PBE0-D3(BJ)//ωB97X-D3(BJ) gives the gas-phase dissociative electron attachment e⁻ + GeHI → GeH⁻ + I (remark: not checked against measurements) a thermochemical reaction threshold ΔE(0 K) of 1.66 eV.